| Formula | System | Method | Remark | log10(r_net / s⁻¹) per site at 150 °C, competing reactions neglected | log10(r_net / s⁻¹) per site at 250 °C, competing reactions neglected | log10(r_net / s⁻¹) per site at 350 °C, competing reactions neglected | log10(r_net / s⁻¹) per site at 450 °C, competing reactions neglected |
|---|---|---|---|---|---|---|---|
| methyl-functionalized amorphous SiO₂ (model of SiOCH) with 2.8 Si-CH₃/nm² and 1.4 OH/nm² | reaction O-H* + WF6 → O-WF5* + HF, in-plane cell area 1.45 nm², pressure of the gas 10 Pa | transition-state theory on r2SCAN+rVV10 | this method missed its lab check on sticking probabilities; one patch of a glass that a learned potential made; the slab may have a lower form | -4.3 | -3.6 | -3.1 | -2.7 |